[r2SCAN+rVV10] ZrO2 in the amorphous state, one He atom, at one cell's bottleneck, in a ring of 3 Zr and 3 O atoms, centred 1.29 Å from the nearest atom of the undisturbed glass, closest contact He to O 1.98 Å, at the transition state (remark: a learned potential made the glass; bonds of the glass change): harmonic wavenumber ν̃ of the highest-frequency guest mode in a rigid glass matrix = 810 1/cm, 2nd highest guest harmonic frequency in the frozen-host approximation = 710 1/cm
[r2SCAN+rVV10] hydrogenated amorphous carbon (a-C:H) with 36% H (modelled as C96H54), one H2 molecule, at one cell's lowest site, centred 2.67 Å from the nearest atom of the undisturbed glass, closest contact H to H 2.69 Å, at rest (remark: the glass is a bond-switching model): harmonic wavenumber ν̃ of the highest-frequency guest mode in a rigid glass matrix = 4300 1/cm, 2nd highest guest harmonic frequency in the frozen-host approximation = 290 1/cm, rigid-host harmonic frequency ω of guest mode 3 (in descending order of frequency) = 240 1/cm, harmonic vibrational frequency of the guest's 4th highest mode with the glass atoms frozen = 150 1/cm, harmonic vibrational frequency of the guest's 5th highest mode with the glass atoms frozen = 120 1/cm
[r2SCAN+rVV10] amorphous SiO2 with one OH group to six Si (modelled as Si36O75H6), one CH4 molecule, at one cell's bottleneck, in a ring of 10 Si and 10 O atoms, centred 2.37 Å from the nearest atom of the undisturbed glass, closest contact H to O 2.02 Å, at the transition state (remark: the glass is a bond-switching model): harmonic vibrational frequency of the guest's 7th highest mode with the glass atoms frozen = 1350 1/cm, harmonic vibrational frequency of the guest's 8th highest mode with the glass atoms frozen = 1330 1/cm, harmonic vibrational frequency of the guest's 9th highest mode with the glass atoms frozen = 1320 1/cm, harmonic vibrational frequency of the guest's 10th highest mode with the glass atoms frozen = 410 1/cm, harmonic vibrational frequency of the guest's 11th highest mode with the glass atoms frozen = 380 1/cm, harmonic vibrational frequency of the guest's 12th highest mode with the glass atoms frozen = 280 1/cm
[r2SCAN+rVV10] amorphous SiCN:H with a hydrogen content of 21 at.% (simulation cell Si46N32C26H28), one HCl molecule, at one cell's lowest site, centred 2.33 Å from the nearest atom of the undisturbed glass, closest contact H to H 1.31 Å, at rest (remark: the glass is a bond-switching model; for the intact gas, which may also react with the glass): harmonic wavenumber ν̃ of the highest-frequency guest mode in a rigid glass matrix = 2250 1/cm, 2nd highest guest harmonic frequency in the frozen-host approximation = 530 1/cm, rigid-host harmonic frequency ω of guest mode 3 (in descending order of frequency) = 480 1/cm, harmonic vibrational frequency of the guest's 4th highest mode with the glass atoms frozen = 170 1/cm, harmonic vibrational frequency of the guest's 5th highest mode with the glass atoms frozen = 130 1/cm, harmonic vibrational frequency of the guest's 6th highest mode with the glass atoms frozen = 60 1/cm